Simulation summary

cubic CsPbBr3 | r²SCAN (remark: doubtful: differences from other cells or methods may come from unequal k-meshes, smearings or other settings) | CBM effective mass 0.23 m₀
Tl6AlGaPtO8 in F-43m | HSE06 (remark: doubtful) | CBM effective mass 0.18 m₀
CsBe4As3 in P4/mmm, #123, +3% uniaxial deformation along [001], cell otherwise fixed | PBEsol | CBM effective mass 0.37 m₀
CaTaNO2 in P4/mmm, #123 | LDA (VWN) | CBM effective mass 0.36 m₀
alpha-KrF2 in I4/mmm, #139, at p = 1 GPa | LDA | CBM effective mass 0.80 m₀
S2As2O9 in P21/c, #14 | r2SCAN+D3(BJ)+SOC | CBM effective mass 1.59 m₀
MgIn2Se2S2 in C2 | r²SCAN | CBM effective mass 0.20 m₀
Ca3AsClBr2 in P4/mmm, #123 | r²SCAN | CBM effective mass 0.42 m₀
CBr4N2S3 in Pna21, #33, at p = 3 GPa | r2SCAN+D4 | CBM effective mass 3.39 m₀
Au2CdGeS4 in Pmn21, #31 | PBEsol | CBM effective mass 0.43 m₀
ScAgO2 in P63/mmc, #194, using the LuAgO2 cell parameters | mBJ | CBM effective mass 0.67 m₀
ordered HgSe0.75S0.25 in Cc, #9 | rev-vdW-DF2 | CBM effective mass 0.43 m₀
CdZn5Se4Te2 in P31m, #157, biaxially strained by -0.8% in the (0001) plane | GLLB-SC | CBM effective mass 0.11 m₀
C10H6Te2 in P-1 | r2SCAN+D3(BJ) | CBM effective mass 1.69 m₀
MgTl2HfTe4 in P4/nbm, #125 | r²SCAN | CBM effective mass 0.40 m₀
Hf2Ni2AlAs in I-42d, #122, +2% uniaxial deformation along [001], cell otherwise fixed | HSE06 (remark: doubtful) | CBM effective mass 0.42 m₀